Calculations on ZrNi5Ag2 (I4/mmm) with r2SCAN meta-GGA yield a formation energy of -0.05 eV per atom. With HSE06 hybrid DFT, we obtain for orthorhombic In₂Cu₅ZnCa₄ (No. 38) (remark: doubtful: it includes the strain energy of another functional's geometry) a formation energy of -0.21 eV per atom. Calculations on tetragonal Hf₅Sb₄ (No. 87) with BEEF-vdW yield a formation energy of -0.38 eV per atom. With RPA@r2SCAN, we obtain for trigonal Mg₂TaTi₃C₂ (No. 156) a formation energy of -0.45 eV per atom. With PET-OMat-S (machine-learned potential), we obtain for cubic AuCr₃ (No. 223) a formation energy of 0.32 eV per atom. Calculations on tetragonal Ti₂Fe₂Rh₂SiAl (No. 115) with PET-OMat-S (machine-learned potential) yield a formation energy of -0.76 eV per atom. With DFT (PBEsol), we obtain for tetragonal SnGa₄Sb₂Se (No. 121) a formation energy of -0.15 eV per atom. Calculations on monoclinic SnZrSSe₃ (No. 8) with HSE06+D3(BJ) yield a formation energy of -0.98 eV per atom. With PET-OMat-S+D3(BJ) (machine-learned potential), we obtain for AgCoCl3 (Cmc21) a formation energy of -0.71 eV per atom. With mBEEF, we obtain for cubic RhFeMnGe (No. 216) a formation energy of -0.35 eV per atom. Calculations on trigonal Al₃Y₉SO₂ (No. 164) with HSE06 hybrid DFT yield a formation energy of -1.24 eV per atom. With HSE06 hybrid DFT, we obtain for tetragonal HgMoO₄ (mercury(II) molybdate) (No. 88) (remark: doubtful: it includes the strain energy of another functional's geometry) a formation energy of -1.34 eV per atom. With HSE06+D3(BJ), we obtain for trigonal BiSF (No. 156) (remark: doubtful: it includes the strain energy of another functional's geometry) a formation energy of -1.30 eV per atom. Calculations on trigonal Cd₅HgS₄Te₂ (No. 156) with AM05 yield a formation energy of -0.43 eV per atom. With HSE06 hybrid DFT, we obtain for Mo3Pt2 (P63/mmc) (remark: doubtful: it includes the strain energy of another functional's geometry) a formation energy of 0.61 eV per atom. Calculations on KTlI2 (R-3m) with r2SCAN meta-GGA yield a formation energy of -1.35 eV per atom.